With LDA, we obtain for Yb-doped rocksalt GaN with 8.33% of the cation sites substituted (zero stress, one Ga44Yb4N48 special quasirandom structure (SQS)) (remark: the same calculation in HSE06 missed its lab check; 4f levels left out) a calculated bandgap (counting any defect levels) of 0.61 eV.
With r²SCAN+rVV10, we obtain for the reaction Si-O + HF → Si-F + H-O of one molecule with one Si-O bond in organosilicate glass (SiCOH) with one methyl group to each Si (modelled as Si22C22O33H66) (at one 1.63 Å bond picked for a low product, with the attacked Si bonded to 3 O and 1 C, and the leaving O to 2 Si at an angle of 135° to the bond, before the molecule comes) (remark: the glass is a bond-switching model) a q_Bader(attacked Si) of 3.15 e and a leaving O Bader charge of -1.64 e.
Calculations on Hf0.5Zr0.5O2:Ge (Pca2₁, Ge on 6.25% of cation sites) (coherent with the (111) plane of the polar phase at +2% biaxial strain, in its own most stable orientation, one SQS supercell (Hf15Zr15Ge2O64)) with r²SCAN+rVV10 yield an effective coordination of Ge atoms of 5.6, an average bond length of Ge of 1.922 Å, an effective coordination of Hf atoms of 6.3, an average bond length of Hf of 2.119 Å, an effective coordination of Zr atoms of 6.4 and an average bond length of Zr of 2.141 Å.
With transition-state theory on r²SCAN+rVV10, we obtain for the reaction O-H* + Hf(OiPr)4 → O-Hf(OiPr)3* + iPrOH (Hf(OiPr)4 = tetraisopropoxohafnium) on amorphous SiO2 with 4.1×10¹⁴ OH/cm² (10 Pa gas pressure, 1.45 nm² cell) (remark: this method missed its lab check on sticking probabilities; a lower path may exist; one patch of a glass that a learned potential made; the slab has a lower form) an Arrhenius activation energy Ea with the adsorbed state as initial state, T = 250 °C of 0.33 eV, a log10 of the pre-exponential factor for the reaction from the adsorbed state in s⁻¹ at 250 °C of 12.2, a log10 of the first-order rate constant for reaction of the adsorbed species, in s⁻¹, at 250 °C of 9.0, a log10 of the rate constant of the reverse reaction in s⁻¹ at 250 °C of 5.2 and a log10 of the reaction probability at 250 °C of 0.0.
Calculations on a C atom (in C4H12NSi; bonded to 3 H and C; one of 3 alike) of the adsorbed product of the step O-H* + SiH2(NHtBu)2 → O-SiH2(NHtBu)* + tBuNH2 on hydroxylated α-Al2O3(0001), with 15.3 bridging OH per nm² (coverage 0.73 per nm²) with r²SCAN on r²SCAN+rVV10 geometries (remark: the product may have lower forms) yield a ground-state QTAIM charge of C of 0.01 e, a final-state Bader charge of C, including the core-hole charge of -1.08 e, a gain in QTAIM electron population of the adsorbate due to the core hole (exaggerates the charge transfer) of 0.09 and an initial-state ΔBE(C 1s) range across like atoms (max − min) of 0.13 eV.
Calculations on a N(O) center in monoclinic indium gallium zinc oxide (InGaZnO4) [#10] (cation-ordered cell, O site with 2 Ga + 2 Zn neighbours and average bond length 2.03 Å, M = 1 μB at charge 0, M = 0 μB at charge -1) with DD-r²SCAN yield a trap level Et − Ev (-1/0) of 2.86 eV and a trap depth Ec − Et (-1/0) of 1.23 eV.
Calculations on the C(Si)–B(Si) center in β-Si3N4 (charge 0, spin 1/2, about C1 symmetry, nucleus: B with 4 N at 1.56 to 1.80 Å, part of the defect, 4.08 Å from the atom with the most spin) with HSE06 (remark: in a test radical the isotropic part was over 25% off the all-electron value) yield an isotropic hyperfine parameter a for ¹¹B of -0.03 MHz and a dipolar hyperfine coupling T of ¹¹B (A∥ = a_iso + 2T) of 0.30 MHz.
With rev-vdW-DF2, we obtain for Cl atom transfer from adsorbed RuCl(CO) to the Al-terminated RuAl(100) surface, leaving Ru(CO)* (remark: this method puts whole depositions too far uphill) a surface reaction energy ΔE, each adsorbate in its own cell of -0.13 eV.
With PW6B95-D3(BJ)//ωB97X-D3(BJ), we obtain for the gas-phase ligand exchange Pt(CH3)3Cp + AlH3 → PtH(CH3)2Cp + AlH2(CH3) (remark: not checked against measurements) a ΔH of reaction at 298 K of -57.6 kJ mol⁻¹.
With transition-state theory on rev-vdW-DF2//r²SCAN+rVV10, we obtain for the reaction Ru(tmm)(CO)3 → Ru(tmm)(CO)2* + CO* (Ru(tmm)(CO)3 = tricarbonyl(trimethylenemethane)ruthenium) at a full inhibitor layer of aniline (bound by aniline → aniline*; 1.8 per nm²), less one molecule per cell, on Pt (111), bare (10 Pa gas pressure, 1.67 nm² cell) (remark: not checked against measurements; the product can fall back, so it assumes a further step that takes 1 s; with estimated vibrations) a log10 of the net rate per site in s⁻¹ at 150 °C, ignoring competing reactions of 2.4, a log10 of the net rate per site in s⁻¹ at 250 °C, ignoring competing reactions of 2.2 and a log10 of the net rate per site in s⁻¹ at 350 °C, ignoring competing reactions of 2.1.
Calculations on the reaction H2O* + O* → 2 OH* on Si-terminated hexagonal MoSi2(10-11) with optB88-vdW//rev-vdW-DF2 (remark: not checked against measurements) yield a surface reaction energy ΔE, each adsorbate in its own cell of -0.95 eV.
Calculations on an N atom (in C2H6N; bonded to 2 C, and to 2 Ru of the surface) of the adsorbed product of the step SiMe3(NMe2) → SiMe3* + NMe2* on Ru(0001)-(2×2) with 0.25 ML of O in hcp sites (0.99 nm⁻² coverage) with r²SCAN on r²SCAN+rVV10 geometries (remark: the product may have lower forms) yield a ground-state QTAIM charge of N of -1.04 e, a final-state Bader charge of N, including the core-hole charge of -1.12 e and a gain in QTAIM electron population of the adsorbate due to the core hole (exaggerates the charge transfer) of 0.68.